formula & space group & theory & result \\
\hline
orthorhombic Cd1 Cs2 Mg2 S4 & Ibam, no. 72 & r2SCAN+rVV10 & density 3.65 g/cm³; energy above competing phases 0 meV/atom; cohesive energy 3.54 eV/atom \\
cubic Li3 Se4 Ta1 & P$\bar{4}$3m, no. 215 & r2SCAN+rVV10 & density 3.63 g/cm³; energy above competing phases 51 meV/atom; cohesive energy 4.12 eV/atom \\
orthorhombic Cd1 Hg3 Se4 & Pmn2$_1$, no. 31 & r2SCAN+rVV10 & density 7.40 g/cm³; energy above competing phases 25 meV/atom; cohesive energy 2.14 eV/atom; states at Fermi level 0.00 per eV per atom \\
hexagonal Ge1 Pt2 & P6$_3$/mmc, no. 194 & r2SCAN & density 15.17 g/cm³; energy above competing phases 124 meV/atom; cohesive energy 5.37 eV/atom; states at Fermi level 0.28 per eV per atom \\
monoclinic Au15 Gd1 Se16 & P2/m, no. 10 & r2SCAN+rVV10 & density 9.53 g/cm³; energy above competing phases 46 meV/atom; cohesive energy 3.44 eV/atom \\
La2ThTe3 & Immm & r2SCAN & density 7.44 g/cm³; energy above competing phases 37 meV/atom; cohesive energy 5.04 eV/atom; states at Fermi level 0.76 per eV per atom \\
Ag8Be4Sn2TaMoTe16 & P1 & r2SCAN+rVV10 & density 6.12 g/cm³; energy above competing phases 154 meV/atom; cohesive energy 3.28 eV/atom \\
rhombohedral Hf1 O6 Rb3 Sb1 & R$\bar{3}$c, no. 167 & r2SCAN & density 5.53 g/cm³; cohesive energy 4.79 eV/atom \\
monoclinic Eu2 O11 Te4 & C2/c, no. 15 & r2SCAN & density 6.41 g/cm³; energy above competing phases -9 meV/atom; cohesive energy 4.41 eV/atom \\
tetragonal Ge1 Hg1 In2 N4 & I$\bar{4}$2m, no. 121 & r2SCAN+rVV10 & density 8.06 g/cm³; energy above competing phases 166 meV/atom; cohesive energy 3.64 eV/atom \\
tetragonal vanadium diantimonide & I4/mcm, no. 140 & r2SCAN & density 7.62 g/cm³; energy above competing phases 105 meV/atom; cohesive energy 3.34 eV/atom; states at Fermi level 0.46 per eV per atom \\
monoclinic Ag1 Au2 In3 O6 & C2/m, no. 12 & r2SCAN+rVV10 & density 8.95 g/cm³; energy above competing phases 24 meV/atom; cohesive energy 4.22 eV/atom \\